With PBEsol ΔSCF on r2SCAN geometries, we obtain for the Ca_{Y}–Hᵢ pair in bixbyite yttria (charge 0, on the Y site with 6 O at 2.28 Å, atom: Ca with 6 O at 2.28 to 2.45 Å, part of the defect) (remark: such values missed their lab check, which had only other elements) a Ca 2p XPS chemical shift vs. Ca on the Y site (q = -1) of 0.34 eV.
With PBEsol ΔSCF on r2SCAN geometries, we obtain for the La_{Ca}–Fᵢ pair in fluorite calcium fluoride (charge 0, atom: Ca with 9 F at 2.34 to 2.67 Å, 2.7 Å from the defect) (remark: such values missed their lab check, which had only other elements) a Ca 2p binding energy shift with respect to the pristine bulk of 0.13 eV.
Calculations on the Ca_{La}–Si_{Al} pair in rhombohedral LAO (charge 0, atom: Ca with 12 O at 2.49 to 2.88 Å, part of the defect) with r2SCAN ΔSCF (remark: such values missed their lab check, which had only other elements) yield a Ca 2p XPS chemical shift vs. Ca on the La site (q = -1) of 0.11 eV, an initial-state Ca 2p binding-energy shift with respect to the Ca_La defect with charge -1 of 0.09 eV and a Ca 2p XPS shift due to final-state effects (referenced to calcium substituting for lanthanum in the -1 charge state) of 0.02 eV.